crystal	space group	system	method	remark	result
BaAu₄As₂	-	(100) thin film, about 12 Å thick (on the ordered crystal's own axes)	rev-vdW-DF2	-	N(E) within ~0.2 eV of EF 0.325 states/eV per atom
(001) SrCo₄Ge₆ surface	I-42m, no. 121	12.8 Å film	SG4	-	N(E) within ~0.2 eV of EF 0.529 states/eV per atom
(100) BaMgAg surface	P4/nmm, no. 129	11.7 Å film	r²SCAN+SOC	doubtful	N(E) within ~0.2 eV of EF 0.732 states/eV per atom
Sc₃InO₂	Pmmn, no. 59	Ge_In, 1 in 4	BLYP	-	N(E) within ~0.4 eV of EF 0.422 states/eV per atom